Computed values

Au4BaBi in F-43m, Ga_{Au} center, site fraction 1/16; DFT-HSE06; density of states within about 0.4 eV of the Fermi level 0.222 states/eV per atom
body-centered cubic tantalum metal, Y_{Ta} center, 6.25% Y-doped; DFT-HSE06; density of states within about 0.4 eV of the Fermi level 1.085 states/eV per atom
Sc4IrNi2Cu in R-3m, Fe substituting for Ni, 12.5% Fe; DFT-r2SCAN; density of states within about 0.4 eV of the Fermi level 0.562 states/eV per atom
S7SeVW3 in P3m1, Te_{Se} center, site fraction 1/4; DFT (LDA); density of states within about 0.4 eV of the Fermi level 0.252 states/eV per atom; net spin moment of the cell 0.036 μB; largest spin moment on one atom 0.008 μB